Calculated properties

a free-standing (-101) film of 8 cation layers cut from monoclinic (P21/c) HfO2, at +3% biaxial strain, bare / PBEsol on r2SCAN+rVV10 geometries (remark: not checked against measurements) / E_surf (mean of both faces, relative to the equally strained crystal): 1.3 J/m^2 / ΔE vs. unstrained bulk m-phase (P21/c): 456.1 meV per cation / E_bulk(parent crystal, same strain) − E_bulk(monoclinic P21/c, unstrained): 75.0 meV per cation / vacuum-level difference ΔE_vac between the two sides (absolute value): 0.00 eV
a free-standing (011) film of 4 cation layers cut from polar orthorhombic (Pca21) Hf0.5Zr0.5O2, polar axis c, Hf and Zr in alternate planes, with 1 × (F⁻ added on the positive face and O replaced by F on the negative face) per 37 Å² cell / one-shot HSE06 on r2SCAN+rVV10 orbitals and geometries (remark: not checked against measurements) / E_surf (mean of both faces, relative to the crystal and free HF and H2O at 0 K): 0.8 J/m^2 / excess energy over the bulk monoclinic (P21/c) polymorph and free HF and H2O molecules at 0 K: 515.4 meV per cation / bulk energy of the parent phase with respect to monoclinic P21/c bulk: 66.1 meV per cation / per-pair energy of placing charges on the bare film's surfaces by reaction with HF and elimination of H2O (negative means energetically favourable): -4.105 eV / Δ(E_vac − E_VBM) relative to the bare film (bulk VBM, mean of the two faces): 1.10 eV
a free-standing (-111) film of 5 cation layers cut from monoclinic (P21/c) ZrO2, with 1 HCl taken up on each face per 44 Å² cell / one-shot HSE06 on r2SCAN+rVV10 orbitals and geometries (remark: not checked against measurements) / E_surf (mean of both faces, relative to the crystal and free HCl at 0 K): 0.4 J/m^2 / formation energy relative to monoclinic P21/c bulk and gas-phase HCl at 0 K: 112.8 meV per cation / binding energy per adsorbed HCl relative to the pristine film (negative for favorable binding): -1.763 eV